Simulation summary

With LDA, we obtain for C8H6Se2 (P21/c) (remark: doubtful) a mean electron mass of 2.10 electron masses.